First-principles data

- dihafnium sulfide (P63/mmc), substitutional Pd on the Hf site, 3.57% Pd: DFT (PBEsol) density of electronic states g(E) within roughly 0.4 eV on either side of the Fermi level 0.471 states/eV per atom
- InGaAs2 (P-4m2), (100) surface, 10.4 Å film: AM05 CBM depth below vacuum 3.92 eV
- MnVSb2O8 (Cmmm): DFT (PBEsol) average volume per atom 11.1 Å3/atom
- L21 TiCu2Al, substitutional Zr on the Ti site, 1 in 8: DFT-LDA ΔE_sub -0.08 eV
- BaPdP (barium palladium phosphide) (P-6m2), (11-20)-oriented surface, 6.2 Å film: optPBE-vdW density of electronic states g(E) within roughly 0.2 eV on either side of the Fermi level 0.991 states/eV per atom
- YIrAl4Si2 (yttrium iridium aluminum silicide) (P4/mmm), substitutional Pd on the Ir site, 1 in 4: MS-PBEl (remark: doubtful: it includes the strain energy of another functional's geometry) ΔE_sub 0.68 eV
- GdCo2B2 (gadolinium cobalt boride) (I4/mmm): PBEsol+DMFT largest persistent d-electron local moment in the paramagnet 0.047 Bohr magnetons, maximum instantaneous local moment of a d shell 1.411 Bohr magnetons, quasiparticle mass renormalisation 1.143
- TiNb2Sb (titanium niobium antimonide) (P42/mmc), substitutional Sn on the Sb site, 1 in 8: r²SCAN+rVV10 density of electronic states g(E) within roughly 0.4 eV on either side of the Fermi level 1.028 states/eV per atom
- Ca5S4Se (C2/m): DFT (PBEsol) calculated lowest direct bandgap 2.538 eV
- Ti-Mn-Pt compound TiMn2Pt3 (Cmmm): DFT (PBEsol) (remark: not the ground state) average volume per atom 14.3 Å3/atom
- Ta7NbC4 (tantalum niobium carbide) (P3m1): r2SCAN meta-GGA E_form -0.72 eV atom⁻¹
- MnAgIn2Se4 (manganese silver indium selenide) (I-42m), substitutional Sb on the Se site, 1 in 16: DFT-LDA density of electronic states g(E) within roughly 0.4 eV on either side of the Fermi level 0.329 states/eV per atom, spin polarisation of the electronic states near the Fermi level -48.44 %, M_tot per cell 18.02 Bohr magnetons, highest spin moment of any atom 4.016 Bohr magnetons
- Nb-Mn compound Nb8Mn (I4/mmm), neutral vacant Nb site (14-fold site), 27-atom cell: HSE12s (remark: doubtful) density of electronic states g(E) within roughly 0.4 eV on either side of the Fermi level 0.917 states/eV per atom
- Cs2RbGaF6 (Fm-3m), neutral Cs-on-Rb antisite, 40-atom cell, from the pure elements: r2SCAN meta-GGA energy of formation 0.45 eV
- Au-Ag compound AuAg (P-3m1), neutral Ar interstitial defect, 36-atom cell, Au-rich: PET-OMat-S (machine-learned potential) energy of formation 5.32 eV
- Pd7CuAs2 (palladium copper arsenide) (I4/mmm), (100)-oriented surface, 7.9 Å film: HSEsol density of electronic states g(E) within roughly 0.2 eV on either side of the Fermi level 0.384 states/eV per atom